Computed values

PET-OMat-S (machine-learned potential) predicts that Ag at the Pt position (site 2 of 3) in TaRh6Pt5 in No. 65 (1 of 15 replaced) has a substitutional energy of 1.3 eV.

PET-OMat-S (machine-learned potential) gives Cl substituting for S (site 4 of 7) in SnGa4S7 in Pc (1 in 14) a substitutional energy of 0.2 eV.

PET-OMAD-S (machine-learned potential) gives Pb at the In position (12-fold site) in CaZnIn5 in No. 123 (1 of 20 replaced) a substitutional energy of 0.0 eV.

vdW-DF2 gives Si at the Ga position (site 4 of 4) in Ga6AsSb5 in No. 146 (1 of 12 replaced) (remark: doubtful: it includes the strain energy of another functional's geometry) a substitutional energy of 1.2 eV.

GGA-PBEsol gives B at the Si position (site 10 of 10) in Sn2Si5 in No. 1 (1 of 20 replaced) (remark: doubtful) a substitutional energy of 0.5 eV.

vdW-DF3-opt1 predicts that Te at the Ti position in titanium disulfide in No. 141 (1 of 8 replaced) (remark: doubtful: it includes the strain energy of another functional's geometry) has a substitutional energy of 4.5 eV.

MACE-MPA-0 (machine-learned potential) gives Ta at the Sc position in ScCu2Al in No. 225 (1 of 8 replaced) a substitutional energy of 1.1 eV.

rMS-RPBEl gives Ru at the Ir position in Ba3Ir4Ge4 in No. 121 (1 of 12 replaced) (remark: doubtful: it includes the strain energy of another functional's geometry) a substitutional energy of 0.5 eV.

r2SCAN meta-GGA gives substitutional Pb in platinum (1 of 27 replaced) (remark: doubtful) a substitutional energy of 0.1 eV.

PET-OMat-S (machine-learned potential) predicts that Ge at the Al position (site 1 of 2) in Ga3Al2BAs6 in No. 156 (1 of 6 replaced) has a substitutional energy of 1.3 eV.

rMS-RPBEl gives Ni substituting for Nb (6-fold site) in Nb3Si2 in P4/mbm (1 in 18) (remark: doubtful: it includes the strain energy of another functional's geometry) a substitutional energy of 1.4 eV.

MACE-MPA-0 (machine-learned potential) predicts that Cu at the Mn position (site 1 of 2) in Ti4Mn3Rh in No. 47 (1 of 12 replaced) has a substitutional energy of 0.6 eV.

GGA-PBEsol predicts that Ni at the Nb position in A15 niobium-germanium in No. 223 (1 of 24 replaced) has a substitutional energy of 0.0 eV.

MS-B86bl predicts that Co at the Cu position in MgPtCuIn in No. 216 (1 of 8 replaced) (remark: doubtful: it includes the strain energy of another functional's geometry) has a substitutional energy of 0.2 eV.

DFT-LDA predicts that Re at the Nb position in barium metaniobate in No. 55 (1 of 8 replaced) (remark: doubtful: it includes the strain energy of another functional's geometry) has a substitutional energy of 5.1 eV.

HSE06 hybrid DFT predicts that Ni at the Fe position in FeAlGe in No. 131 (1 of 8 replaced) has a substitutional energy of -1.8 eV.

DFT-LDA gives Au at the Rh position in MnRhSi in No. 62 (1 of 8 replaced) (remark: doubtful: it includes the strain energy of another functional's geometry) a substitutional energy of 1.5 eV.

MS-B86bl gives Sn at the Sb position in SbTe5 in No. 10 (1 of 4 replaced) (remark: doubtful: it includes the strain energy of another functional's geometry) a substitutional energy of -0.3 eV.

PET-MAD-S 1.6 (machine-learned potential) gives Bi substituting for Sn in Cu10Sn3 in P63/m (1 in 6) a substitutional energy of 0.9 eV.

SOGGA11 predicts that Lu at the Hf position in Ba2HfSe4 in No. 11 (1 of 4 replaced) (remark: doubtful: it includes the strain energy of another functional's geometry) has a substitutional energy of 1.3 eV.

GGA-PBEsol gives Ge at the Al position (next to 2 Al) in Y3CuAl3 in No. 2 (1 of 12 replaced) a substitutional energy of -1.4 eV.

GGA-PBEsol gives Au substituting for Cu in SrCu2O3 in Cmmm (1 in 12) a substitutional energy of 1.5 eV.

r2SCAN meta-GGA gives Ga at the Hg position in Hg2As3Br in No. 15 (1 of 12 replaced) a substitutional energy of 0.2 eV.

GGA-PBEsol predicts that Sn at the Ge position in dinickel germanide in No. 194 (1 of 12 replaced) has a substitutional energy of 0.6 eV.

r2SCAN meta-GGA predicts that Al at the Ge position (site 1 of 3) in Sc2Pt3IrGe4 in No. 21 (1 of 12 replaced) has a substitutional energy of -1.2 eV.

GGA-PBEsol predicts that Mg at the Zn position in chalcopyrite zinc tin arsenide (1 of 8 replaced) has a substitutional energy of -0.4 eV.

PET-OMat-S (machine-learned potential) predicts that Sr at the Ba position in BaCa2LaAg4 in No. 166 (1 of 4 replaced) has a substitutional energy of -0.1 eV.

DFT-LDA gives Lu at the Ru position in orthorhombic ruthenium diboride (1 of 8 replaced) (remark: doubtful: it includes the strain energy of another functional's geometry) a substitutional energy of 1.7 eV.

GGA-PBEsol gives S at the Se position in Hf4AlC2Se in No. 187 (1 of 4 replaced) a substitutional energy of -0.8 eV.

OFR2 gives Fe at the Ni position in CoPt4Ni4 in No. 139 (1 of 12 replaced) (remark: doubtful: it includes the strain energy of another functional's geometry) a substitutional energy of -0.5 eV.

GGA-PBEsol gives Hf at the Ti position in TiAu2 in No. 139 (1 of 9 replaced) a substitutional energy of -0.4 eV.

MACE-MPA-0 (machine-learned potential) predicts that Nb substituting for W (site 2 of 3) in V6W5Mo in C2/m (1 in 10) has a substitutional energy of 0.3 eV.